- Fe$_{12}$Ti$_{12}$N$_5$(110) [F-43m, cubic]: r2SCAN γ$_{surf}$ 2.55 J/m^2
- AlMn$_3$NaO$_8$(1-10) [P-1, triclinic]: r2SCAN γ$_{surf}$ 0.79 J/m^2
- Co$_5$Mo$_6$Si$_7$(001) [Ama2, orthorhombic], non-spin-polarized: r2SCAN γ$_{surf}$ 2.55 J/m^2
- IrBaGe$_3$(101) [I4mm, tetragonal]: r2SCAN γ$_{surf}$ 0.94 J/m^2
- SrLa5Ni2N6 [P4/nmm], (210) surface: r2SCAN γ$_{surf}$ 0.97 J/m^2
- AlFeCuAgTe$_4$(103) [Pmm2, orthorhombic]: r²SCAN+rVV10 (remark: may be polar) γ$_{surf}$ 0.43 J/m^2
- Tc$_3$Re(100) [Pm-3n, cubic]: PBEsol γ$_{surf}$ 3.17 J/m^2
- MnTi$_{10}$HfB$_{24}$(001) [Cmmm, orthorhombic]: r2SCAN γ$_{surf}$ 3.56 J/m^2
- AlTi$_4$C$_3$(10-12) [P6$_3$/mmc, hexagonal]: r2SCAN γ$_{surf}$ 2.35 J/m^2
- KCs$_2$As(111) [F-43m, cubic]: r2SCAN (remark: may be polar) γ$_{surf}$ 0.22 J/m^2
- Al$_8$IrRh$_7$(100) [P4/mmm, tetragonal]: r2SCAN γ$_{surf}$ 1.99 J/m^2
- Be$_4$CaSiP$_2$(10-14) [R-3m, rhombohedral]: r2SCAN γ$_{surf}$ 0.56 J/m^2
- Ga$_4$RhCo$_2$(110) [I4/mmm, tetragonal]: r2SCAN γ$_{surf}$ 1.21 J/m^2
- Co4IrGa8 [P4/mmm], (110) surface: r2SCAN γ$_{surf}$ 1.27 J/m^2
- BeV$_2$P(100) [P2$_1$/m, monoclinic]: r2SCAN γ$_{surf}$ 2.36 J/m^2
- Mn$_2$Ba$_2$O$_5$(021) [C2, monoclinic]: r2SCAN (remark: may be polar) γ$_{surf}$ 1.00 J/m^2